Simulation summary

formula, space group, system, method, remark, result
reaction cyclo[C(CH2CH3)CH2CH2CHCH]* → EtCpH* + H* on Ir(211), -, EtCpH: 1-ethylcyclopentadiene, rev-vdW-DF2, not checked against measurements, reaction energy with each species adsorbed separately -0.79 eV
gas-phase dissociative ionization e⁻ + SnMe3(CF3) → SnMe3⁺ + CF3 + 2 e⁻, -, -, PBE0-D3(BJ)//ωB97X-D3(BJ), not checked against measurements, 0 K thermochemical threshold energy 9.18 eV
wurtzite AlN with 8.33% Mg and 4.17% V on the cation sublattice, -, "fully relaxed Al42Mg4V2N48 supercell, one special quasi-random structure", r2SCAN+rVV10, -, stiffened longitudinal acoustic velocity along c 10.55 km s⁻¹
neutral Ne atom interacting with a neutral Ti atom in vacuum, -, lowest-lying electronic state obtained, scalar-relativistic r2SCAN, -, energy of the second-lowest electron configuration found relative to the lowest at r = 1.4 Å 0.03 eV; energy of the second-lowest electron configuration found relative to the lowest at r = 1.5 Å 0.04 eV; energy of the second-lowest electron configuration found relative to the lowest at r = 1.6 Å 0.03 eV; energy of the second-lowest electron configuration found relative to the lowest at r = 1.8 Å 0.14 eV; energy of the second-lowest electron configuration found relative to the lowest at r = 2 Å 0.20 eV; energy of the second-lowest electron configuration found relative to the lowest at r = 2.2 Å 0.16 eV
the reaction NH2* + O* → NH* + OH* on Al/Co-terminated CoAl(110), -, -, RPBE//rev-vdW-DF2, a lower minimum lies just before the saddle, reaction barrier referenced to the separately adsorbed reactants 0.96 eV
"the aqueous conversion of [Hf(H2NSO3)(OH)3(H2O)2] (distorted octahedral, singlet, ligand bound by 1 sulfuryl O) to [Hf(H2NSO3)(OH)3(H2O)3] (pentagonal bipyramidal, singlet, ligand bound by 1 sulfuryl O)", -, "balanced by liquid water; ligand, in any protonation state: sulfamate", r2SCAN-D4/SMD//B3LYP-D4 with no outer waters, not checked against measurements, ΔG° at 25 °C 26.2 kJ mol⁻¹
pristine Mo(110), -, "surface Mo atom (bonded to 10 Mo, and to 2 N of the adsorbate; level with the adsorbate-free surface's top heavy atom; one of 2 alike) beside reacted N2O (split into N2 (on Mo) and O (on Mo)), at a coverage of 0.89/nm²", r2SCAN on r2SCAN+rVV10 geometries, other products may be lower, "ground-state QTAIM charge of Mo 0.34 e; Bader charge on core-ionised Mo, counting the hole's positive charge -0.09 e"
zinc-blende GaP, F-43m, "vacancy of P, charge +1, atom: P with 4 Ga at 2.31 to 2.39 Å, 3.9 Å from the defect", PBEsol ΔSCF on r2SCAN geometries, "such values missed their lab check, which had only other elements", P 2p core-level shift relative to the perfect crystal 0.39 eV
"Al(NMe2)3 adsorbed on Si(100)-(2×1), with one Cl on each dimer atom", -, "coverage 0.85 per nm², intact", r2SCAN+rVV10, "the gap nearly closes, so it's sensitive to the cell and method; at best metastable, as a reacted form is lower in r2SCAN+rVV10", shortest adsorbate-surface Al(ads)···Cl(surf) contact (non-bonded) 3.56 angstrom
amorphous phase of InGaZnO4 (3 K/ps quench), -, "In atom (bonded to 5 O; to 4 O without the defect; 2.59 Å from the defect) at interstitial H (charge -1; as a hydroxyl; nearest metals Ga at 2.4 Å, In at 2.5 Å, Zn at 2.6 Å, In at 2.6 Å and Ga at 3.5 Å)", r2SCAN, "such values missed their lab check, which had only other elements; a learned potential made the glass; metals trap two of the electrons, and in HSE06 such forms are almost never as stable as charge +1; includes a lasting rearrangement of the glass", C_Q (e²qQ/h) of ¹¹⁵In -269 MHz; quadrupolar asymmetry parameter ηQ 0.66
bixbyite In2O3, Ia-3, "Ir_{In}, global-minimum configuration found for each charge state", DD-r2SCAN, the supercell may bias an open shell's anisotropy; not checked against measurements, "lowest eigenvalue of the elastic dipole tensor in charge state +2, with the Fermi level at the VBM (positive for lattice expansion) -5.9 eV; intermediate principal component of the defect elastic dipole in charge state +2, Fermi energy at the valence-band maximum, positive for a defect that expands the host -3.6 eV; P1 in the +2 charge state for EF = Ev (elastic dipole principal values ordered P1 ≥ P2 ≥ P3, positive for dilatation of the crystal) -1.7 eV"
neutral Al atom interacting with a neutral Te atom in vacuum, -, "energy: CM frame, scattering: classical, potential: repulsive part, state: lowest found", scalar-relativistic CCSD(T), "not checked against measurements; less sure, as one determinant describes the pair poorly", cross section for momentum transfer at an energy of 1000 eV 1.22 Å²; cross section for momentum transfer at an energy of 3000 eV 0.572 Å²